According to r2SCAN+rVV10, C6H10NNaO9S (space group #2) has a ΔE(VB1–VB2) of 0.02 eV. According to r²SCAN, BaCu2H4 (space group Cc) has a ΔE(VB1–VB2) of 0.64 eV. According to r²SCAN, Ag2Al2Se3S (space group #5) has a ΔE(VB1–VB2) of 0.20 eV. According to r2SCAN+rVV10, C13H17ClN2O (space group #2) has a ΔE(VB1–VB2) of 0.06 eV. According to r²SCAN, octalithium plumbate (space group #148) has a ΔE(VB1–VB2) of 0.00 eV. According to r²SCAN, CsK3Cd2Pb2 (space group Pm) has a ΔE(VB1–VB2) of 0.31 eV. According to r2SCAN+rVV10, K3HoBr6 (space group P21/c) has a ΔE(VB1–VB2) of 0.00 eV. At the r²SCAN level, Ba4InSbO8 (space group #65) shows a ΔE(VB1–VB2) of 0.03 eV. According to r2SCAN+rVV10, Rb2VTe2S (space group P-1) has a ΔE(VB1–VB2) of 0.34 eV. According to r²SCAN, Na2ZnSi2O6 (space group #15) has a ΔE(VB1–VB2) of 0.18 eV. According to r2SCAN+rVV10, Bi2OS2 (space group #129) has a ΔE(VB1–VB2) of 0.00 eV. At the r2SCAN+rVV10 level, Tl3La2AcTe6 (space group #12) shows a ΔE(VB1–VB2) of 0.81 eV.